compound & case & theory & remark & result \\
\hline
zinc blende polymorph of ZnO with an anion-site S fraction of 8.33% & Zn$_{48}$O$_{44}$S$_{4}$ cell at its equilibrium lattice parameters & r²SCAN & not checked against measurements & a lattice parameter 4.617 Å \\
Si substituting for Al at the Σ5 (310)[001] symmetric tilt grain boundary in θ-CuAl2 & segregant areal density 1.1 nm^-2 & GGA-PBEsol & not checked against measurements; may include another fault beside the boundary & minimum E$_{seg}$ with respect to an equivalent bulk CuAl$_{2}$ site (negative if bound) -0.21 eV \\